| Crystal | Space group | System | Method | Remark | Mode-averaged phonon-defect scattering rate at 1.5 THz with only the interatomic force constants (IFCs) perturbed [ns⁻¹] | Mode-averaged phonon-defect scattering rate at 2 THz with only the interatomic force constants (IFCs) perturbed [ns⁻¹] | Mode-averaged phonon-defect scattering rate at 3 THz with only the interatomic force constants (IFCs) perturbed [ns⁻¹] | Mode-averaged phonon-defect scattering rate at 4 THz with only the interatomic force constants (IFCs) perturbed [ns⁻¹] | Mode-averaged phonon-defect scattering rate at 6 THz with only the interatomic force constants (IFCs) perturbed [ns⁻¹] | Mode-averaged phonon-defect scattering rate at 8 THz with only the interatomic force constants (IFCs) perturbed [ns⁻¹] |
|---|---|---|---|---|---|---|---|---|---|---|
| alpha-Ga<sub>2</sub>O<sub>3</sub> | R-3c, rhombohedral | Cr dopant on a Ga site (CrGa), neutral, 3 unpaired electrons, 1e20 defects/cm³ | r²SCAN + T-matrix and Boltzmann transport | this method missed its lab check; leaves out scattering by the defect's spin or reorientation | 0.11 | 0.36 | 1.9 | 11 | 16 | 12 |